Simulation summary

When O_B in CrB-type NbB (substitution level 1/14) is calculated with SCAN+rVV10, the density of states within about 0.4 eV of the Fermi energy is 0.294 states/eV per atom. When a (110)-oriented film of GaAgScLa (thickness: approx. 13 Å) is calculated with MS-PBEl, the density of states within about 0.2 eV of the Fermi energy is 0.802 states/eV per atom.